According to PBEsol, InSnBi (P3m1) has an E<sub>form</sub> of 0.03 eV per atom.
At the PBEsol level, ZrPdPtGe<sub>2</sub> (I-4m2) shows a reflectivity R(λ = 589 nm) of 51.68 %, an optical constant n at 589 nm of 3.107, an optical constant k at λ = 589 nm of 2.975, an optical constant n at 193 nm of 1.915 and an optical constant k at λ = 193 nm of 2.112.
According to TASK, NaTbSe<sub>2</sub> (R-3m) has a net magnetic moment μ of 1.50 μ_B/atom.
At the optPBE-vdW level, TiCoGe (Pnma) (remark: doubtful: it includes the strain energy of another functional's geometry) shows an E<sub>form</sub> of -0.58 eV per atom.
At the PBEsol level, Zn₂YLaAs₂O₂ (P2₁/m) (superlattice with 2/2 periodicity) shows a mean atomic volume of 17.6 A^3/atom.
At the HSE06 level, SnS<sub>2</sub> (I-42d) shows an orientationally averaged effective hole mass (harmonic average) of 0.764 m₀.
At the r2SCAN+SOC level, Mg<sub>4</sub>Ag<sub>6</sub>InHg (P2/m) (1 + 1 superlattice) shows a theoretical band gap E<sub>g</sub> of 0.00 eV.
According to TASK, SrPbH<sub>2</sub>O<sub>2</sub>ClBr (P3m1) (1 + 1 superlattice) has an electron effective mass of 0.76 m₀.